DFT results

[G0W0@r²SCAN (with r²SCAN's spin-orbit coupling added)] tetragonal TlInSe2 [I4/mcm]: computed spin-orbit-corrected G0W0 minimum direct gap = 1.32 eV, smallest vertical gap minus band gap by single-shot GW including spin-orbit effects = 0.00 eV
[DFT-r2SCAN] scheelite-type SrMoO4 [I41/a]: formation energy per atom = -2.77 eV per atom; vs experimental value: formation enthalpy = -370.3 kcal/mol (298 K)
[r²SCAN+rVV10] Cu2PSe4F [C2, #5]: V/N = 23.6 Å3/atom
[r²SCAN+DMFT at 600 K with a fixed double counting, paramagnetic] Rh3V2O10 [P42/mnm, #136], double counting: fixed, bands: r2scan, kelvin: 600: PM-state E_gap (DMFT) = 0.0 eV, DFT+DMFT mass enhancement factor = 1.30, γ_DMFT per f.u. = 20.7 mJ/(mol K²), largest PM-state long-lived site magnetic moment along one axis calculated with DMFT = 0.30 Bohr magnetons, largest instantaneous local magnetic moment along one axis from DMFT = 1.48 Bohr magnetons
[DFT-r2SCAN] Y3NiBS7 [P63, #173]: V/N = 19.1 Å3/atom
[DFT-r2SCAN] Mn5Ni5Ga2 [Amm2, #38]: formation energy per atom = -0.26 eV per atom
[r²SCAN+U] VAsO4 [Pnma, #62]: formation energy per atom = -1.92 eV per atom
[DFT-HSE06] Mn2MoF7 [C2221, #20]: net magnetic moment μ = 0.00 Bohr magnetons per atom
[DFT-PBEsol] Li2NiN [Cmcm]: computed band-gap energy = 0.00 eV
[r²SCAN+rVV10] Nb2MnH2 [P-3, #147], without spin polarization: formation energy per atom = 0.06 eV per atom
[r²SCAN+rVV10] NbTeF2 [R-3, #148] (remark: the magnetic order is undecided): net magnetic moment μ = 0.04 Bohr magnetons per atom
[r²SCAN+rVV10] Na4CdO3 [P21/c, #14], (21-1) slab: valence band maximum below the vacuum level = 3.27 eV